First-principles data

The (110) surface of B2 NiMn [Pm-3m] (8.1 Å film) was studied in WC, where its magnetic moment equals 2.17 Bohr magnetons per atom.

A (001)-oriented slab of Mn2Fe3 (roughly 13 Å in thickness, a {310} face of the cubic parent, outermost manganese substituted with titanium) was studied in DFT (r2SCAN) (remark: doubtful), where its magnetic moment equals 1.44 Bohr magnetons per atom.

The (100) surface of EuMnCoAs2 [I-4m2] (5.9 Å film) was studied in DFT (PBEsol), where its magnetic moment equals 2.04 Bohr magnetons per atom.

monoclinic IrCo4 [C2/m, no. 12] was studied in DFT (PBE), where its magnetic moment equals 1.35 Bohr magnetons per atom.

Within DFT (LDA), the (0 0 1) surface plane of monoclinic PdNi4 [C2/m, no. 12] (film thickness 10.6 Å) is found to have a magnetic moment of 0.61 Bohr magnetons per atom.

Within DFT (PBE), a (001)-oriented slab of Fe (thickness ~10 Å, Mn replacing the outermost Fe atoms) is found to have a magnetic moment of 2.48 Bohr magnetons per atom.

hexagonal Mn3Sn [P63/mmc, no. 194] was studied in DFT (r2SCAN), where its magnetic moment equals 2.08 Bohr magnetons per atom.

trigonal GdScO3 [P-3m1, no. 164] was studied in B3LYP, where its magnetic moment equals 1.40 Bohr magnetons per atom.

Within DFT (LDA), the (101) surface of CsMn2P2 [I4/mmm] (3.6 Å film) is found to have a magnetic moment of 1.25 Bohr magnetons per atom.

Within DFT (PBEsol), the (11-20) surface plane of hexagonal MnTe [P63/mmc, no. 194] (film thickness 6.2 Å) (remark: not the ground state) is found to have a magnetic moment of 1.98 Bohr magnetons per atom.

Within DFT (PBE), the (11-20) surface plane of trigonal CdMnTe2 [P3m1, no. 156] (film thickness 6.8 Å) (remark: not the ground state) is found to have a magnetic moment of 1.25 Bohr magnetons per atom.

Within DFT (PBEsol), monoclinic MnCoSb4 [P2/m, no. 10] is found to have a magnetic moment of 0.35 Bohr magnetons per atom.

Heusler MnNi2Sb [Fm-3m] was studied in r2SCAN+rVV10, where its magnetic moment equals 1.05 Bohr magnetons per atom. Experiment gives it a saturation moment per atom of 0.88 μB (L2_1).

Within DFT (LDA), a free-standing 2D crystal of hexagonal VPBr [P63mc, no. 186] (4-layer) is found to have a magnetic moment of 0.04 Bohr magnetons per atom.

A (110)-oriented slab of MgO (thickness ~14 Å, Ni replacing the outermost Mg atoms) was studied in DFT (LDA), where its magnetic moment equals 0.22 Bohr magnetons per atom.

Within DFT (r2SCAN), the (11-20) surface plane of rhombohedral FeMnSSe [R3m, no. 160] (film thickness 7.0 Å) is found to have a magnetic moment of 1.71 Bohr magnetons per atom.

The (11-20) surface plane of rhombohedral CdNiSe2 [R3m, no. 160] (film thickness 6.1 Å) was studied in DFT (r2SCAN), where its magnetic moment equals 0.34 Bohr magnetons per atom.

Within DFT (PBE), the (0 0 1) surface plane of monoclinic FeMoSi2 [P21, no. 4] (film thickness 9.4 Å) is found to have a magnetic moment of 0.40 Bohr magnetons per atom.

Fe3NiAu4 [P2/m] was studied in DFT (LDA), where its magnetic moment equals 1.05 Bohr magnetons per atom.

Within AM05, the (0 1 0) surface plane of orthorhombic Mn2PAs [Pmc21, no. 26] (film thickness 5.9 Å) is found to have a magnetic moment of 0.97 Bohr magnetons per atom.

monoclinic Fe6CoNiB8 [Pm, no. 6] was studied in revPBE, where its magnetic moment equals 0.36 Bohr magnetons per atom.

The (001) surface of CrF2 [P21/c] (4.7 Å film) was studied in DFT (r2SCAN), where its magnetic moment equals 1.33 Bohr magnetons per atom.

Within DFT (PBE), the (1 0 0) surface plane of tetragonal Ni3Fe [I4/mmm, no. 139] (film thickness 5.3 Å) is found to have a magnetic moment of 1.25 Bohr magnetons per atom.

The (0 1 0) surface plane of orthorhombic VTaO4 [Cmmm, no. 65] (film thickness 10.0 Å) was studied in DFT (PBEsol), where its magnetic moment equals 0.31 Bohr magnetons per atom.

cubic CaZnCr4S8 [F-43m, no. 216] was studied in DFT (PBE), where its magnetic moment equals 0.86 Bohr magnetons per atom.

Within rev-vdW-DF2, the (110) surface of CoCuAl2 [P4/mmm] (8.0 Å film) is found to have a magnetic moment of 0.03 Bohr magnetons per atom.

Within DFT (PBE), cubic TiFeCo2 [Fm-3m, no. 225] is found to have a magnetic moment of 1.35 Bohr magnetons per atom.

trigonal MnFe2 [P-3m1, no. 164] was studied in DFT (PBEsol), where its magnetic moment equals 1.72 Bohr magnetons per atom.

Within DFT (LDA), a free-standing 2D crystal of rhombohedral Ce2TeI2 [R-3m, no. 166] (1 layer thick) is found to have a magnetic moment of 0.63 Bohr magnetons per atom.

Within DFT (PBE), tetragonal Ba4Ru2TaNbO12 [I4/mmm, no. 139] is found to have a magnetic moment of 0.11 Bohr magnetons per atom.

Within DFT (LDA), the (11-20) surface plane of rhombohedral CuCrSe2 [R3m, no. 160] (film thickness 7.3 Å) is found to have a magnetic moment of 0.75 Bohr magnetons per atom.

Within DFT (PBEsol), orthorhombic MnCoPdNi [Pmm2, no. 25] is found to have a magnetic moment of 1.55 Bohr magnetons per atom.